Task: estimate the r2SCAN+rVV10 result for BiMgInCl6 (P-31c).
Answer: closest Mg–Cl contact distance 2.51 Å, closest Bi–Cl contact distance 2.72 Å and closest In–Cl contact distance 3.13 Å

Task: estimate the r²SCAN result for Er5Pt3 (P63/mcm).
Answer: closest Er–Pt contact distance 2.88 Å

Task: estimate the r²SCAN result for VNiAu (I4mm).
Answer: closest V–Ni contact distance 2.53 Å and closest V–Au contact distance 2.65 Å

Task: estimate the r2SCAN+rVV10 result for Rb3Ce2MgS6 (C2/m).
Answer: closest Mg–S contact distance 2.72 Å, closest Ce–S contact distance 2.79 Å and closest Rb–S contact distance 3.30 Å

Task: estimate the r²SCAN result for Ru4InSb12 (Im-3).
Answer: closest Ru–Sb contact distance 2.64 Å and closest In–Sb contact distance 3.51 Å

Q: What does r²SCAN give for K2AcPuO6 (P21/c)?
A: The closest Pu–O contact distance is 2.01 Å, the closest Ac–O contact distance is 2.46 Å and the closest K–O contact distance is 2.79 Å.

Q: What does r²SCAN give for TlCuScS3 (P21/m)?
A: The closest Cu–S contact distance is 2.27 Å, the closest Sc–S contact distance is 2.55 Å and the closest Tl–S contact distance is 3.11 Å.

Task: estimate the r2SCAN+rVV10 result for CaB12Cl12 (C2/c).
Answer: B–B nearest-neighbor distance 1.76 Å, closest B–Cl contact distance 1.77 Å and closest Ca–Cl contact distance 2.84 Å

Task: estimate the r²SCAN result for Y2ScAl2 (Immm).
Answer: Al–Al nearest-neighbor distance 2.69 Å, closest Sc–Al contact distance 2.89 Å and closest Y–Al contact distance 3.16 Å

Q: What does r²SCAN give for SrO (strontium oxide) (P63/mmc)?
A: The closest Sr–O contact distance is 2.57 Å.

Q: What does r2SCAN+rVV10 give for C7H6ClFO3S (P21/c)?
A: The closest C–H contact distance is 1.08 Å, the closest C–F contact distance is 1.35 Å, the C–C nearest-neighbor distance is 1.38 Å, the closest C–O contact distance is 1.39 Å, the closest O–S contact distance is 1.43 Å and the closest C–Cl contact distance is 1.72 Å.

Q: What does r²SCAN give for Y5CN4 (R-3m)?
A: The closest Y–N contact distance is 2.45 Å and the closest Y–C contact distance is 2.54 Å.

Task: estimate the r²SCAN result for Nb12Zn3Sn (Pmmm).
Answer: Nb–Nb nearest-neighbor distance 2.49 Å, closest Nb–Zn contact distance 2.85 Å and closest Nb–Sn contact distance 2.93 Å

Task: estimate the r²SCAN result for Mg6NiCu5 (Immm).
Answer: closest Mg–Ni contact distance 2.65 Å and closest Mg–Cu contact distance 2.67 Å

Q: What does r²SCAN give for Sr3LaMg8 (R3m)?
A: The Mg–Mg nearest-neighbor distance is 3.14 Å, the closest Sr–Mg contact distance is 3.68 Å and the closest La–Mg contact distance is 3.70 Å.

Task: estimate the r²SCAN result for Na3In2(PO4)3 (C2/c).
Answer: closest P–O contact distance 1.51 Å, closest In–O contact distance 2.09 Å and closest Na–O contact distance 2.37 Å

Task: estimate the r²SCAN result for YPt4Zn8 (I4/mmm).
Answer: closest Pt–Zn contact distance 2.58 Å, Zn–Zn nearest-neighbor distance 2.63 Å and closest Y–Zn contact distance 3.02 Å

Q: What does r²SCAN give for CdGaBO4 (I-4)?
A: The closest B–O contact distance is 1.48 Å, the closest Ga–O contact distance is 1.84 Å and the closest Cd–O contact distance is 2.20 Å.

Task: estimate the r²SCAN result for V3SbO9 (Cc).
Answer: closest V–O contact distance 1.60 Å and closest Sb–O contact distance 2.01 Å

Task: estimate the r²SCAN result for NaCl-type erbium monosulfide.
Answer: closest Er–S contact distance 2.72 Å

Task: estimate the r²SCAN result for Nb3Ru4Ge (R-3m).
Answer: closest Ru–Ge contact distance 2.59 Å and closest Nb–Ru contact distance 2.63 Å

Q: What does r2SCAN+U give for Na2NiIrO4 (P2/m)?
A: The closest Ir–O contact distance is 2.01 Å, the closest Ni–O contact distance is 2.08 Å and the closest Na–O contact distance is 2.31 Å.

Task: estimate the r2SCAN+rVV10 result for Tl4U3PuSe8 (R-3m).
Answer: closest U–Se contact distance 2.93 Å, closest Pu–Se contact distance 2.94 Å and closest Tl–Se contact distance 3.30 Å

Task: estimate the r²SCAN result for Y3RhSe2 (Immm).
Answer: closest Y–Rh contact distance 2.73 Å and closest Y–Se contact distance 2.93 Å

Task: estimate the r2SCAN+U+rVV10 result for Tl2NiI2Cl2 (Fmmm).
Answer: closest Ni–Cl contact distance 2.29 Å, closest Ni–I contact distance 2.70 Å and closest Tl–Cl contact distance 3.24 Å

Q: What does r²SCAN give for SrCuGe3 (I4mm)?
A: The closest Cu–Ge contact distance is 2.44 Å and the closest Sr–Ge contact distance is 3.31 Å.

Q: What does r2SCAN+U give for LiNp2F8 (C2/m)?
A: The closest Li–F contact distance is 1.97 Å and the closest Np–F contact distance is 2.30 Å.

Task: estimate the r2SCAN+rVV10 result for RbBiSiS4 (P21/c).
Answer: closest Si–S contact distance 2.11 Å, closest Bi–S contact distance 2.76 Å and closest Rb–S contact distance 3.32 Å

Q: What does r2SCAN+U give for BaSr7Cu3Co5O24 (Cm)?
A: The closest Co–O contact distance is 1.79 Å, the closest Cu–O contact distance is 1.90 Å, the closest Sr–O contact distance is 2.63 Å and the closest Ba–O contact distance is 2.75 Å.

Task: estimate the r²SCAN result for MoIr (P4/mmm).
Answer: Ir–Ir nearest-neighbor distance 2.75 Å and Mo–Mo nearest-neighbor distance 2.75 Å

Q: What does r²SCAN give for CaRhSn (P-62m)?
A: The closest Rh–Sn contact distance is 2.74 Å and the closest Ca–Rh contact distance is 2.95 Å.

Task: estimate the r²SCAN result for MoO2(TeO3) (Cc).
Answer: closest Mo–O contact distance 1.72 Å and closest Te–O contact distance 1.86 Å